First-principles data

(100)-oriented NdIrIn2 surface (Cmcm, #63), NdIrIn2 termination above NdIrIn2 / r²SCAN / Nd surface-atom displacement along the outward normal, referenced to the slab center: -0.16 Å / Ir surface-atom displacement along the outward normal, referenced to the slab center: -0.18 Å / In surface-atom displacement along the outward normal, referenced to the slab center: 0.08 Å
wurtzite MgTe (P63mc), Al on Mg's site / r²SCAN+rVV10 with HSE06 band edges / number of unpaired electrons (q = +1): 0.00 / number of unpaired electrons (q = 0): 1 / number of unpaired electrons (q = -1): 0.00
AlAs, vacancy-mediated Zn diffusion on the Al sublattice, -4 charge state / RPA+ on HSE06's orbitals (remark: The guest and the vacancy have formal charges of one sign, so they may repel, and be kept together only by the definition; this method missed its lab check) / migration energy for three-dimensional diffusion: 1.78 eV
(112)-oriented Cs4TlSbCl12 surface (I4_1/amd, #141), Cs2Cl6 termination above TlSb, from the bulk band edges / HSE / conduction band minimum below the vacuum level: 5.06 eV